Simulation summary

Within PBEsol, In incorporated on the Au sublattice (site 1 of 3) in BaAu$_{3}$Ge in P4/nmm (16.7% In doping) is found to have an a-axis lattice constant of 6.442 Å, a unit-cell edge length c of 5.606 Å, an average distance from the dopant site to its nearest neighbor of 2.729 Å and a volume change per atom of 3.049 %. Within r2SCAN, neutral Pd on the Sc site in MgScPdNi in F$\bar{4}$3m (32-atom supercell, referenced to the pure elements) is found to have a formation energy of 0.99 eV. SrMg$_{5}$Se$_{2}$S$_{4}$ in C2 was studied in LDA (remark: doubtful: it includes the strain energy of another functional's geometry), where its heat of formation equals -1.56 eV atom⁻¹. Within r2SCAN, Mg$_{5}$Rh$_{4}$Pd in P4/mmm is found to have an a-axis lattice constant of 3.099 Å, a unit-cell edge length c of 15.51 Å, a calculated density of 7.132 g cm⁻³, an average nearest-neighbour interatomic distance of 2.674 Å and a smallest interatomic separation of 2.659 Å. Within LDA, HfZrTi$_{6}$N$_{8}$ in Fmmm (remark: doubtful: it includes the strain energy of another functional's geometry) is found to have a ΔE$_{mix}$ vs. Pmmm HfTi$_{3}$N$_{4}$ and Pmmm ZrTi$_{3}$N$_{4}$ of -0.238 meV atom⁻¹. Within PBEsol, Si substituting for Ga (next to 4 As) in InGa2NAs2 in Imm2 (25% Si) is found to have a N(E) within ~0.4 eV of E$_{F}$ of 0.194 states/eV per atom. Within HSE06, Sn incorporated on the Sb sublattice (site 5 of 7) in In$_{4}$Al$_{3}$Sb$_{7}$ in Cm (1 of 21 replaced) is found to have a calculated highest occupied to lowest unoccupied eigenvalue gap of 0.000 eV. the Cu$_{4}$MnTe$_{4}$(001) surface in I$\bar{4}$2m (11.8 Å thick film) was studied in HSE06 (remark: doubtful: it includes the strain energy of another functional's geometry), where its specific surface energy equals 0.39 J/m2. YAgS2 in P-421m was studied in r2SCAN+SOC, where its heat of formation equals -1.59 eV atom⁻¹. Li incorporated on the Nb sublattice in Cr3Si-type Nb$_{3}$Rh (1 of 24 replaced) was studied in r2SCAN, where its energy of substitution equals 1.36 eV. Within HSE06, Ag incorporated on the Rh sublattice in V$_{3}$RhAu in I4mm (1 of 5 replaced) is found to have an energy of substitution of 1.73 eV. Within HISS, SrCaO$_{4}$ in C2/m is found to have a calculated min. direct gap of 5.559 eV and a hole eff. mass (directional harmonic avg.) of 1.282 mₑ.